Compound & Space group & Method & Remark & Result \\
\hline
HfZr2VN4 & No. 99 & MACE-MPA-0 (machine-learned potential) & - & mean atomic volume 11 Å^3/atom \\
WNbO4 & No. 65 & DFT (PBEsol) & without LO-TO splitting & top zone-centre optical mode 696 cm⁻¹ \\